First-principles data

## La2GeS(100) slab (I4_1/amd, #141), terminated by La2GeS over La2GeS
r²SCAN+rVV10 results
outward relaxation of surface Ge atoms relative to the slab center: 0.00 Å
outward relaxation of surface La atoms relative to the slab center: -0.07 Å
outward relaxation of surface S atoms relative to the slab center: -0.03 Å